| formula | symmetry | method | result |
|---|---|---|---|
| Fe3Co | Cmme | r²SCAN | electrons per atom (filled shells, Fe 3d) 6.8; band centre from the Fermi level (filled shells, Fe 3d) -2.43 eV; electrons per atom (filled shells, Co 3d) 7.7; band centre from the Fermi level (filled shells, Co 3d) -3.18 eV |
| La5Ni2Pd5 | C2/m, No. 12 | r²SCAN | electrons per atom (filled shells, La 5d) 2.1; band centre from the Fermi level (filled shells, La 5d) -2.32 eV; electrons per atom (filled shells, La 4f) 0.2; band centre from the Fermi level (filled shells, La 4f) -2.14 eV; electrons per atom (filled shells, Ni 3d) 8.9; band centre from the Fermi level (filled shells, Ni 3d) -1.48 eV |
| RbAgF4 | I4/mcm, No. 140 | r²SCAN | electrons per atom (filled shells, Rb 4p) 6.0; band centre from the valence band top (filled shells, Rb 4p) -6.66 eV; electrons per atom (filled shells, Ag 4d) 8.9; band centre from the valence band top (filled shells, Ag 4d) -2.78 eV; electrons per atom (filled shells, F 2p) 5.6; band centre from the valence band top (filled shells, F 2p) -1.68 eV |
| BaPd3Sn2 | P6/mmm, No. 191 | r²SCAN | electrons per atom (filled shells, Ba 5p) 6.0; band centre from the Fermi level (filled shells, Ba 5p) -14.21 eV; electrons per atom (filled shells, Pd 4d) 9.4; band centre from the Fermi level (filled shells, Pd 4d) -3.29 eV; electrons per atom (filled shells, Sn 5s) 1.5; band centre from the Fermi level (filled shells, Sn 5s) -8.07 eV |
| AuZnSb2 | Cm, No. 8 | r²SCAN | electrons per atom (filled shells, Au 5d) 9.7; band centre from the Fermi level (filled shells, Au 5d) -4.68 eV; electrons per atom (filled shells, Zn 3d) 10; band centre from the Fermi level (filled shells, Zn 3d) -7.46 eV; electrons per atom (filled shells, Sb 5s) 1.8; band centre from the Fermi level (filled shells, Sb 5s) -9.13 eV |
| GaBr2 | R3c, No. 161 | r²SCAN+rVV10 | electrons per atom (filled shells, Ga 4s) 1.5; band centre from the valence band top (filled shells, Ga 4s) -3.88 eV; electrons per atom (filled shells, Ga 4p) 1.2; electrons per atom (filled shells, Br 4p) 5.3; band centre from the valence band top (filled shells, Br 4p) -1.95 eV |
| La2RhPt | P21/m, No. 11 | r²SCAN | electrons per atom (filled shells, Pt 5d) 8.9; band centre from the Fermi level (filled shells, Pt 5d) -3.50 eV |
| YPd | Cmcm, No. 63 | r²SCAN | electrons per atom (filled shells, Y 4d) 1.9; band centre from the Fermi level (filled shells, Y 4d) -2.23 eV; electrons per atom (filled shells, Pd 4d) 9.3; band centre from the Fermi level (filled shells, Pd 4d) -3.41 eV |
| La2Pt4GaSn3 | P-4m2, No. 115 | r²SCAN | electrons per atom (filled shells, La 5d) 2.1; band centre from the Fermi level (filled shells, La 5d) -2.45 eV; electrons per atom (filled shells, La 4f) 0.2; band centre from the Fermi level (filled shells, La 4f) -1.92 eV; electrons per atom (filled shells, Pt 5d) 9.0; band centre from the Fermi level (filled shells, Pt 5d) -3.50 eV |
| Ti5Rh6Zn | Immm, No. 71 | r²SCAN | electrons per atom (filled shells, Ti 3d) 2.8; band centre from the Fermi level (filled shells, Ti 3d) -2.85 eV; electrons per atom (filled shells, Rh 4d) 8.3; band centre from the Fermi level (filled shells, Rh 4d) -3.47 eV; electrons per atom (filled shells, Zn 3d) 10; band centre from the Fermi level (filled shells, Zn 3d) -7.47 eV |
| CsYZnTe3 | Cmcm, No. 63 | r²SCAN+rVV10 | electrons per atom (filled shells, Cs 5p) 6.0; band centre from the valence band top (filled shells, Cs 5p) -8.55 eV; electrons per atom (filled shells, Y 4d) 1.9; electrons per atom (filled shells, Zn 3d) 10; band centre from the valence band top (filled shells, Zn 3d) -6.93 eV; electrons per atom (filled shells, Te 5s) 1.8 |
| TaOBrCl2 | C2/m, No. 12 | r²SCAN+rVV10 | electrons per atom (filled shells, Cl 3p) 5.3; band centre from the valence band top (filled shells, Cl 3p) -1.95 eV |
| Cu5ZnGe | Cmmm, No. 65 | r²SCAN | electrons per atom (filled shells, Cu 3d) 9.8; band centre from the Fermi level (filled shells, Cu 3d) -3.30 eV; electrons per atom (filled shells, Zn 3d) 10; band centre from the Fermi level (filled shells, Zn 3d) -7.64 eV; electrons per atom (filled shells, Ge 4s) 1.6; band centre from the Fermi level (filled shells, Ge 4s) -9.04 eV |
| ScNi3 | R-3m, No. 166 | r²SCAN | electrons per atom (filled shells, Sc 3d) 1.9; band centre from the Fermi level (filled shells, Sc 3d) -2.45 eV; electrons per atom (filled shells, Ni 3d) 8.9; band centre from the Fermi level (filled shells, Ni 3d) -2.13 eV |
| SrVF6 | P-1, No. 2 | r²SCAN+U | electrons per atom (filled shells, V 3d) 2.7; band centre from the valence band top (filled shells, V 3d) -4.16 eV; electrons per atom (filled shells, F 2p) 5.6; band centre from the valence band top (filled shells, F 2p) -4.09 eV |
| Zn2WO4 | C2/c | r²SCAN+U | electrons per atom (filled shells, Zn 3d) 10; band centre from the valence band top (filled shells, Zn 3d) -6.20 eV; electrons per atom (filled shells, W 5d) 3.0; band centre from the valence band top (filled shells, W 5d) -6.44 eV; electrons per atom (filled shells, O 2p) 5.0; band centre from the valence band top (filled shells, O 2p) -5.05 eV |
| LiBa4Bi3O12 | Im-3m, No. 229 | r²SCAN | electrons per atom (filled shells, O 2p) 5.1; band centre from the valence band top (filled shells, O 2p) -1.52 eV |
| β-BaZr(PO4)2 | - | r²SCAN | electrons per atom (filled shells, O 2p) 5.0; band centre from the valence band top (filled shells, O 2p) -2.56 eV |
| C13H14FNO7S | P21, No. 4 | r²SCAN+rVV10 | electrons per atom (filled shells, N 2p) 3.9; band centre from the valence band top (filled shells, N 2p) -7.64 eV; electrons per atom (filled shells, S 3p) 1.5; band centre from the valence band top (filled shells, S 3p) -6.95 eV; electrons per atom (filled shells, F 2p) 5.3; band centre from the valence band top (filled shells, F 2p) -5.55 eV |
| Y2Ga3 | Cmcm, No. 63 | r²SCAN | electrons per atom (filled shells, Y 4d) 1.9; band centre from the Fermi level (filled shells, Y 4d) -1.74 eV; electrons per atom (filled shells, Ga 4s) 1.0; band centre from the Fermi level (filled shells, Ga 4s) -6.79 eV; electrons per atom (filled shells, Ga 4p) 2.4; band centre from the Fermi level (filled shells, Ga 4p) -2.45 eV |
| RbAg2ReBr8 | P-1, No. 2 | r²SCAN+rVV10 | electrons per atom (filled shells, Br 4p) 5.4; band centre from the Fermi level (filled shells, Br 4p) -2.53 eV |
| Ba5InI4 | I4/m | r²SCAN+rVV10 | electrons per atom (filled shells, I 5p) 5.7; band centre from the Fermi level (filled shells, I 5p) -5.39 eV |
| Na6CaCl8 | Fm-3m, No. 225 | r²SCAN | electrons per atom (filled shells, Cl 3p) 5.8; band centre from the valence band top (filled shells, Cl 3p) -0.79 eV |
| Cs3SnTe3 | C2/c | r²SCAN+rVV10 | electrons per atom (filled shells, Cs 5p) 6.0; band centre from the valence band top (filled shells, Cs 5p) -8.45 eV; electrons per atom (filled shells, Sn 5s) 1.4; band centre from the valence band top (filled shells, Sn 5s) -7.31 eV; electrons per atom (filled shells, Sn 5p) 2.4; electrons per atom (filled shells, Te 5s) 1.8 |